YAlO3 (space group Pnma) / GGA-PBEsol / ΔH_f: -3.43 eV per atom; vs expt.: formation enthalpy -1813.4 kJ/mol (perovskite, 298 K)
Au4C3 (space group R-3m, No. 166) / PET-OMat-S (machine-learned potential) (remark: doubtful: it relaxed to a cell whose proportions differ from the given one's by over 8%) / ΔH_f: 1.57 eV per atom
tin (space group P4/nmm, No. 129) / DFT-LDA (remark: doubtful: this method may have relaxed the cell to another structure than the given one) / density of electronic states g(E) within roughly 0.4 eV on either side of the Fermi level: 0.524 states/eV per atom
ordered Hf0.5Zr0.5S2 (space group Pmmn, No. 59) / r2SCAN meta-GGA (remark: doubtful: it includes the strain energy of another functional's geometry) / ΔH_f: -1.55 eV per atom
MnPt3O8 (space group C2/m, No. 12), +1.5% biaxial strain in (001), no Poisson relaxation / GGA-PBE / average nearest-neighbor distance: 1.981 angstrom / minimum first-shell coordination distance d_min of Pt: 2.022 angstrom / largest Pt–ligand distance in the first coordination shell: 2.055 angstrom
ordered MoS0.5Se1.5 (space group P-6m2, No. 187) / PBE+D3(BJ) / V/N: 19.1 Å3/atom
Ga4PN3 (space group P-43m, No. 215), -1% (111) biaxial strain / GFN1-xTB (tight binding) / V/N: 15.0 Å3/atom
GeSiO4 (space group Cmmm), +2.4% uniaxial strain along [001] / GGA-PBEsol / static k value: 12.3
Pd2Ni2AuIn5 (space group Pm), +2% biaxial strain in the (001) plane / PET-MAD-S 1.6 (machine-learned potential) / total energy per atom referenced to zero strain: 6.141 meV/atom / avg. in-plane stress (+ = tension): 2.571 GPa
PtAu (space group R-3m, No. 166) / GGA-PBEsol / lattice parameter along the a axis: 2.808 angstrom / c-axis lattice parameter: 14.01 angstrom / mass density: 20.42 g cm⁻³ / average nearest-neighbor distance: 2.808 angstrom / min. NN distance for Au: 2.808 angstrom
ordered Ge0.4Si0.6C (space group P3m1, No. 156) / GGA-PBE / lattice parameter along the a axis: 3.159 angstrom / c-axis lattice parameter: 12.94 angstrom / mass density: 4.300 g cm⁻³ / average nearest-neighbor distance: 1.919 angstrom / minimum first-shell coordination distance d_min of Ge: 1.951 angstrom / largest Ge–ligand distance in the first coordination shell: 2.010 angstrom
BaCd4La (space group F-43m, No. 216), +1.5% axial strain along [001] at fixed cross-section / GGA-PBEsol / average nearest-neighbor distance: 3.207 angstrom / minimum first-shell coordination distance d_min of La: 3.574 angstrom / largest La–ligand distance in the first coordination shell: 3.751 angstrom
InAl5N6 (space group R32, No. 155) / revPBE / V/N: 11.0 Å3/atom
Pd5CdSe (space group P4/mmm, No. 123) / GGA-PBEsol / lowest zone-center optical phonon frequency (negative if imaginary): 87.77 1/cm
MoSeTe, 2D sheet, strained +2.4% along both in-plane axes / GGA-PBE / total energy per atom referenced to zero strain: 13.64 meV/atom / mean in-plane 2D stress (positive = tensile): 2.529 N/m
LiBeP (space group P4/nmm, No. 129), +0.5% (001) biaxial strain / GGA-PBEsol / calculated smallest direct gap: 1.515 eV